Simulation summary

[HSE06] YScIn2N4 (Pmm2), +0.8% uniaxial strain along [100]: computed minimum direct energy gap = 2.401 eV